DFT results

At the r²SCAN level, an O atom (bonded to 1 In and 2 Ga; 2.82 Å from the defect) at an O vacancy holding one H (charge +1; as H on metal; the missing O was bonded to 3 In and 1 Zn; nearest metals Zn at 2.1 Å, In at 2.1 Å, In at 2.6 Å, In at 2.8 Å and Ga at 3.0 Å) in a-InGaZnO4 (remark: not checked against measurements; a learned potential made the glass; the structure isn't a minimum in HSE06; without the cell's charged background, about 0.2 eV higher per unit of positive charge; with the core hole its sign may differ) shows an initial-state O 1s core-level shift (CLS) from the mean O binding energy in the defect-free film of 0.15 eV and an initial-state contribution to the O 1s binding energy shift, referenced to the same atom with no defect present of 0.03 eV.